crystal & symmetry & system & method & remark & result & experiment \\
\hline
As$_{2}$Cd$_{2}$Sr & P$\bar{3}$m1 & - & DFT (PBEsol) & - & volume per atom 25.1 Å³/atom & - \\
CaO$_{3}$Zr & P4mm & - & GW (G0W0@PBE) & - & theoretical band gap 5.01 eV & - \\
Hf2Zr2TiS10 & R-3m & - & SevenNet-l3i5 (machine-learned potential) & without LO-TO splitting & top zone-centre optical mode 364 1/cm & - \\
TaW & Cmmm & -1.5% uniaxial strain along [010] & MACE-MPA-0 (machine-learned potential) & without LO-TO splitting & top zone-centre optical mode 182 1/cm & - \\
NbW & Cmmm & +1.5% uniaxial strain along [010], other dimensions held & optB88-vdW & without LO-TO splitting & top zone-centre optical mode 220 1/cm & - \\
TaWCN & Pmm2 & - & MACE-MPA-0 (machine-learned potential) & without LO-TO splitting & top zone-centre optical mode 446 1/cm & - \\
2H-S$_{2}$Sn & - & shear strain of +5.4% between the [1$\bar{1}$00] and [0001] directions & DFT-LDA & - & E(ε) − E(0) 2.008 meV/atom; shear stress τ 0.495 GPa & - \\
CoFe & Cmmm & at p = 4 GPa & DFT (PBEsol) & - & magnetization M 2.12 μ_B/atom & CoFe (CuZn type, Pm-3m) at ambient pressure: saturation moment per atom 2.35 μB (0 K, ordered state) \\